Crystal & Symmetry & Case & Method & Calculated bandgap energy [eV] & observed \\
\hline
SnClBr3 & Cc & - & B1WC & 2.71 & - \\
MnP-type PdSi & Pnma, no. 62 & -2.4% uniaxial strain along [001] & DFT-HSE06 & 0.00 & unstrained PdSi (B31, Pnma): band gap = 0 eV (a metal, no gap) \\